With PET-MAD, by classical dynamics, we obtain for Al₈Ge₁₀Tc₉ (I4mm, #107) (temperature: 1600) a mean CLTE, 300 K to 1600 K (MD, universal potential) of 10.7 ppm/K.

Calculations on In₇Lu₂₇N₃₅Zr (R3, #146) (temperature: 1600) with PET-MAD, by classical dynamics yield a mean CLTE, 300 K to 1600 K (MD, universal potential) of 10.5 ppm/K.